DFT results

β-ZrF4(-111), reaction ZrI4* → Zr vacancy + ZrI4(g) at a top Zr atom (originally bonded to 6 F), 1.80 nm² cell / RPBE//r2SCAN+rVV10 (remark: not checked against measurements) / desorption energy of the etching product: -1.44 eV
(110) surface of CuCl, reaction Cu(SMe2)* + Cl* → Cu vacancy + CuCl(SMe2)(g) at a top Cu atom (originally bonded to 3 Cl), 1.60 nm² surface cell / RPBE//r2SCAN+rVV10 (remark: not checked against measurements; the whole slab distorted, so it may not be the real surface) / desorption energy of the etching product: 0.23 eV
(10-10) surface of LaCl3, reaction La(NMe2)* + 2 Cl* → La vacancy + LaCl2(NMe2)(g) at a top La atom (originally bonded to 8 Cl), 1.96 nm² surface cell / HSE06-D3(BJ)//r2SCAN+rVV10 (remark: not checked against measurements) / desorption energy of the etching product: 4.84 eV
amorphous HfOF2 (a-HfOF2), reaction HfH4* → Hf vacancy + HfH4(g) at a top Hf atom (originally bonded to 6 F), 1.39 nm² surface cell / ωB97M-V//r2SCAN+rVV10 (remark: not checked against measurements; one site of one small amorphous model) / desorption energy of the etching product: 4.70 eV
F-covered monoclinic ZrO2(-111), 18.0 F atoms/nm², reaction Zr(tfac)2* + 2 F* → Zr vacancy + ZrF2(tfac)2(g) (tfac = trifluoroacetylacetonate) at a top Zr atom (originally bonded to 6 F; already out on the surface, 6.4 Å from its lattice site), rebuilt surface geometry, in-plane cell area 1.33 nm² / r2SCAN+rVV10 (remark: not checked against measurements; crowded by its periodic images; the surface has many rebuilt forms, and lower ones may exist; the surface is metastable, as it has a lower form) / desorption energy of the etching product: 3.68 eV
GaF3(01-12) surface at a six-coordinate site, reaction Ga(TMEDA)* + 3 F* → Ga vacancy + GaF3(TMEDA)(g) (TMEDA = tetramethylethylenediamine) at a top Ga atom (originally bonded to 6 F), 2.01 nm² surface cell / r2SCAN+rVV10 (remark: not checked against measurements) / desorption energy of the etching product: 5.67 eV
(0001) surface of fluorinated α-Al2O3, 10.2 F atoms/nm², reaction Al(NH2)2* + F* → Al vacancy + AlF(NH2)2(g) at a top Al atom (originally bonded to 3 F and 3 O), rebuilt surface geometry, in-plane cell area 1.37 nm² / ωB97M-V//r2SCAN+rVV10 (remark: not checked against measurements; the surface has many rebuilt forms, and lower ones may exist) / desorption energy of the etching product: 6.34 eV
ScF3(100) at its fivefold site, reaction ScI2* + F* → Sc vacancy + ScFI2(g) at a top Sc atom (originally bonded to 5 F), 1.62 nm² cell / RPBE//r2SCAN+rVV10 (remark: not checked against measurements; a state may be metastable; includes a rearrangement of the surface; the vacancy's form may be peculiar to r2SCAN+rVV10) / desorption energy of the etching product: 3.91 eV
alpha-AlF3 (01-12), 6-fold coordinated site, reaction Al(SCH3)3* → Al vacancy + Al(SCH3)3(g) at a top Al atom (originally bonded to 6 F), 1.92 nm² surface cell / ωB97M-V//r2SCAN+rVV10 (remark: not checked against measurements; a state may be metastable) / desorption energy of the etching product: 4.43 eV
SrF2(111), reaction Sr(NH2)2* → Sr vacancy + Sr(NH2)2(g) at a top Sr atom (originally bonded to 7 F), 1.29 nm² cell / r2SCAN+rVV10 (remark: not checked against measurements) / desorption energy of the etching product: 6.12 eV